| crystal | space group | functional | remark | Voigt–Reuss–Hill shear modulus [GPa] | VRH Young's modulus [GPa] | c11 [GPa] | c12 [GPa] | c13 [GPa] | c33 [GPa] |
|---|---|---|---|---|---|---|---|---|---|
| HfCuSn | P4/nmm | SevenNet-l3i5 (machine-learned potential) | doubtful: it relaxed to a cell whose proportions differ from the given one's by over 8% | 20.19 | 56.58 | 116.5 | 68.13 | 100.1 | 139.9 |